Computed values

When a Cl atom (bonded to Hf; accepting an H bond from O; one of 2 alike) of intact adsorbed HfCl4 on Al₂O₃(0001) (α phase, hydroxylated, terminal OH: 5.1 nm⁻², bridging OH: 5.1 nm⁻²) (adsorption density 0.73 nm⁻²) is calculated with r2SCAN+rVV10 (remark: a bond of the surface opens), the Cl-Hf bond distance is 2.41 Å, the H···A distance as acceptor A in O–H···A is 2.41 Å and the height above the topmost non-hydrogen atom of the adsorbate-free surface is 0.9 Å.